Simulation summary

6H silicon carbide (10-10)/copper aluminum disulfide (101); r²SCAN+rVV10 with HSE06 band edges; hole barrier from the film into the substrate -0.0501 eV; electron barrier from the substrate into the film -0.271 eV
NiAs-type NiTe in P63/mmc, no. 194; r²SCAN+rVV10; net magnetic moment μ 0.0 μ_B/atom
dysprosium(0001) grown on tin telluride (100), lattice match 2; r²SCAN+rVV10 (remark: this method failed a lab check: work of separation); ideal work of separation (W_sep) 2.30 J/m2
Ba3GeO(010) grown on strontium titanate (100); r²SCAN+rVV10; ideal work of separation (W_sep) 1.63 J/m2; smallest cross-interface atomic separation 1.80 Å; dipole potential step across the interface -2.00 eV
SiGe (Ge content 12.5%)/SiGe (Ge content 28.125%) heterostructure (substrate: Si0.25Ge0.75(110)); HSE06 with spin–orbit coupling; electron barrier from the first layer into the second layer 0.0979 eV; hole barrier from the first layer into the second layer -0.0766 eV; calculated band gap E_g of the first layer 0.901 eV; calculated band gap E_g of the second layer 0.923 eV
P6/mmm TaB2(0001) on P4/nmm SnO(001); r²SCAN+rVV10 (remark: this method failed a lab check: work of separation); ideal work of separation (W_sep) 1.79 J/m2
I41/amd TbPO4(100) on I41/amd ZrSiO4(100); r²SCAN+rVV10; ideal work of separation (W_sep) 2.17 J/m2; smallest cross-interface atomic separation 2.23 Å; dipole potential step across the interface -0.118 eV
titanium digermanide (010) grown on zirconium dodecaboride (111); r²SCAN+rVV10; ideal work of separation (W_sep) 3.60 J/m2; smallest cross-interface atomic separation 2.17 Å; CPD -1.46 eV